Calculated properties

Crystal; Space group; Case; Functional; Remark; Result
wolfram (W); Im-3m; argon replacing tungsten at the pure screw (1/2)⟨111⟩ dislocation, b = 1/2⟨111⟩, line direction ⟨111⟩, defect spacing of 8.2 Å along the line; DFT-PBEsol; -; "dNN(Ar) at the dislocation core 2.56 angstrom; q_Löwdin(Ar) at the dislocation core 0.46 e; core-centre distance of the minimum-energy site 1.2 angstrom; percentage excess in Voronoi volume at its preferred site in the pristine core 3.4 %"
substitutionally I-doped w-CdS (P6₃mc), I_S at 1.39% site fraction of the S sublattice, 2.8×10²⁰ cm⁻³; -; periodic impurity array (q = 0), undoped r2SCAN+rVV10 latt. params., w/o SOC; LAK on r2SCAN geometries; not checked against measurements; Fermi energy EF above the conduction-band minimum (CBM) 0.622 eV
the reaction AlI3* → AlI2* + I* on Al/Sc-terminated Al3Sc(111) precovered with 7.7 Br per nm²; -; 1.16 nm² cell; harmonic transition-state theory on RPBE//rev-vdW-DF2; "may be too fast, as any rise to the separated fragments isn't counted; the reactant is unbound in this method, so this means little"; "decadic logarithm of the forward rate coefficient in s⁻¹ at 200 °C -4.2; decadic logarithm of the forward rate coefficient in s⁻¹ at 300 °C -1.3; decadic logarithm of the forward rate coefficient in s⁻¹ at 400 °C 0.7"
HfO2(-111) (monoclinic, hydroxylated, 2.3 terminal OH nm⁻² + 2.3 bridging OH nm⁻²); -; "surface Hf atom (bonded to 6 O, and to N of the adsorbate; 1.8 Å below the adsorbate-free surface's top heavy atom; one of 2 alike) beside the adsorbed product of the step O-H* + Sn(NMe2)4 → O-Sn(NMe2)3* + HNMe2, adsorption density 0.76 nm⁻²"; HSE06 ΔSCF on r2SCAN+rVV10 geometries; "its lab check passed, but had no case like this; its calibration, in a metal, may not carry over; the product may have lower forms; less sure, as electrons probably drifted into a level that the hole pulls down; less sure for a transition metal in a compound"; Hf 4f7/2 core-level binding energy (CLBE, from the surface's pre-adsorption vacuum level, aligned to one measured peak) 21.41 eV
the reaction Ni(CH2CHCH2)2* → Ni(CH2CHCH2)(CH2CHCH)* + H* on Al/Ni-terminated NiAl(110) precovered with 2.1 CH2CHCH2 per nm²; -; 0.94 nm² cell; optB88-vdW//rev-vdW-DF2; the same calculation in rev-vdW-DF2 missed its lab check on clean surfaces' barriers; activation energy from the adsorbed reactant 0.70 eV
transition state for diffusion of B into the ferromagnetic Ni(111) surface; -; 2.1 B/nm², most stable subsurface site at depth ≤ 2.15 Å ↔ most stable site at depth 2.15–4.3 Å; rev-vdW-DF2; -; "smaller of the two boron normal-mode frequencies transverse to the reaction path with the host immobilized 453 cm⁻¹; larger of the two boron normal-mode frequencies transverse to the reaction path with the host immobilized 678 cm⁻¹"
F at the Σ13 (431)[-111] symmetric tilt grain boundary in fcc Cu; -; 1.02 solute atoms per nm²; RPBE; the same calculation in r2SCAN missed its lab check; solute segregation energy from its most stable site in bulk Cu to the most favourable segregation site (negative for exothermic segregation) -1.13 eV
hafnon (hafnium(IV) silicate); -; pair made of a hafnium monovacancy and titanium substituting for hafnium (VHf–TiHf), charge -1, spin 1/2, about C1 symmetry, nucleus: Si with 4 O at 1.61 to 1.69 Å, 1.69 Å from the atom with the most spin; DFT-HSE06; "this charge is never the stable one; the isotropic part lacks core polarization"; "weakest principal silicon-29 hyperfine coupling 30.7 MHz; median-magnitude eigenvalue of A(²⁹Si) 33.4 MHz; largest-magnitude principal value of the ²⁹Si hyperfine tensor 34.3 MHz"
bixbyite diindium trioxide; -; rhenium substituting for indium (ReIn), on In bonded to 6 O at 2.19 Å on average, magnetization 1 μB per cell at charge +3 and 2 μB per cell at charge +2; HISS; "the host also self-traps holes; such barriers missed their lab check, and real ones can be far lower"; Marcus-theory energy barrier to hole capture, initial charge +2 0.11 eV
cubic yttrium sesquioxide; -; pair made of germanium substituting for yttrium and germanium substituting for yttrium (GeY–GeY), charge -1, spin 1/2, on the Y site with 6 O at a mean 2.28 Å and the Y site with 6 O at a mean 2.28 Å, about C1 symmetry, nucleus: O with 3 Y at 2.15 to 2.24 Å, 2.86 Å from the atom with the most spin; PBEsol on HSE06 geometries; this charge is never the stable one; "¹⁷O Fermi contact term -48.2 MHz; ¹⁷O dipolar hyperfine coupling T (A∥ = a_iso + 2T) -13.3 MHz; ¹⁷O quadrupole coupling constant -2.04 MHz; net unpaired spin inside the atomic Voronoi polyhedron 0.106 electrons"
OsAl; Pm-3m; Hf migration by the vacancy mechanism, starting from Hf on Os's site and a vacancy of Os, whose lowest pair has Hf moved to Al's site; RPBE on r2SCAN geometries; "the same calculation in r2SCAN missed its lab check; an upper bound"; Ea for diffusion at constant cv 2.69 eV
near-interfacial Si-site C in the Al2O3/4H-SiC(0001) system; -; 0.6 Å deep in 4H-SiC from interface 2, Al2O3 on the (000-1) C face, 4-fold C-coordinated site; TASK; "one site in one model; includes a wider rearrangement of the stack; the same calculation in HSE06 missed its lab check"; "E(+2/+1) − EV in terms of the 4H-SiC valence band edge 1.31 eV; E(+1/-1) − EV in terms of the 4H-SiC valence band edge 1.03 eV"
amorphous Ga2O3; -; "O atom (bonded to 3 Ga; 3.91 Å from the defect) at interstitial H (charge -1; as a hydroxyl; nearest metals Ga at 2.4 Å, Ga at 2.4 Å, Ga at 2.5 Å, Ga at 3.0 Å and Ga at 3.2 Å)"; HSE06 on r2SCAN geometries; "such values missed their lab check; a learned potential made the glass; metals trap two of the electrons"; C_Q (e²qQ/h) of ¹⁷O 5.44 MHz
amorphous Si2N2O surface with NH2, OH and NH densities of 1.7, 3.4 and 3.4 nm⁻², respectively; -; Hf atom (bonded to 4 F, and to 2 N of the surface) of intact adsorbed HfF4, adsorption density 0.85 nm⁻²; HSE06 ΔSCF on r2SCAN+rVV10 geometries; "its lab check passed, but had no case like this; one small patch, and a learned potential made the glass; the surface is metastable, as it has a lower form; its calibration, in a metal, may not carry over; less sure for a transition metal in a compound"; Hf 4f7/2 core-level binding energy (CLBE, from the surface's pre-adsorption vacuum level, aligned to one measured peak) 22.29 eV
fully OH-capped 4H-SiC(0001) surface, one OH per topmost Si; -; ordered monolayer of the silanetriol C6H7F9O3Si (O-H* + R-Si(OH)3 → O-Si(OH)2R* + H2O, R = 1H,1H,2H,2H-perfluorohexyl), packing density 2.44 molecules/nm², 1 per supercell; rev-vdW-DF2; "this kind of calculation missed its lab check; on the hexagonally stacked one of this polytype's two terraces; such changes were mostly too negative; the silanes aren't cross-linked; the uncoated slab has two close forms, which differ in work function"; ΔΦ (vacuum level shift, no band bending) 1.66 eV
HfF4 (-111) surface; -; ligand transfer F* + SiCl2(CH3)2 → Cl* + SiFCl(CH3)2, which hands Cl to a top Hf atom (originally bonded to 6 F), 1.78 nm² surface cell; ωB97M-V//r2SCAN+rVV10; not checked against measurements; "energy of the most strongly bound state found relative to the separated reactants -1.02 eV; energy change from the most tightly bound state found to the separated products 0.76 eV"